Compound & Space group & Functional & Remark & Barrier to splitting gaseous H2 in RPBE [eV] & Transition-state energy for splitting H2 in RPBE [eV] \\
\hline
orthorhombic SrNiAl$_{2}$(010) & Cmcm & RPBE & on (010), next to Sr & 0.14 & 0.14 \\